| Formula | Space group | Method | Remark | Result |
|---|---|---|---|---|
| film of I4/mmm indium (101) on Fm-3m calcium fluoride (111) | - | r2SCAN+rVV10 with HSE06 band edges | this method failed a lab check: a barrier's change between two metals on one substrate | ΦBn 3.41 eV; ΦBp 6.08 eV |
| P4/mbm V3B2(100) on R3m InGaZnO4(11-20) | - | r2SCAN+rVV10 | this method failed a lab check: work of separation | work of separation 3.41 J/m^2 |
| amorphous magnesium zirconate/4H-SiC stack | - | r2SCAN with hybrid band edges | a learned potential made the glass | valence-band offset ΔEv (barrier for holes) 2.37 eV |
| CoFeMnPt | F-43m, no. 216 | r²SCAN | - | net magnetization 2.42 μB per atom |
| TaSi3/amorphous hafnium oxide interface | - | r2SCAN with HSE06 band edges | a learned potential made the glass; doubtful | ΦBp 3.88 eV |
| Fm-3m strontium oxide (100)/Pm-3m Sr3BiN (100) interface | - | r2SCAN+rVV10 with HSE06 band edges | - | band offset VBM(SrO) − VBM(Sr3BiN) -3.27 eV; band offset CBM(SrO) − CBM(Sr3BiN) 0.784 eV |
| erbium/boron arsenide (001) stack | - | r²SCAN | - | interface energy -1.57 J/m^2 |
| P42/mcm silver hexafluorotantalate (001)/Fm-3m lead telluride (100) interface | - | r2SCAN+rVV10 with HSE06 band edges | - | band offset VBM(AgTaF6) − VBM(PbTe) -2.98 eV; band offset CBM(AgTaF6) − CBM(PbTe) 1.84 eV |
| R-3m boron subphosphide (0001) covered by P63/mmc titanium (0001) | - | r2SCAN+rVV10 | this method failed a lab check: work of separation | work of separation 5.51 J/m^2 |
| W2O5 (tungsten pentoxide) | P-1, no. 2 | r²SCAN | - | V/N 11.6 Å^3/atom |
| I4/mmm In(101) on F-43m BAs(111)B | - | r2SCAN+rVV10 | this method failed a lab check: work of separation | work of separation 1.47 J/m^2 |
| erbium/indium arsenide (110) stack | - | r²SCAN | - | interface energy -3.68 J/m^2 |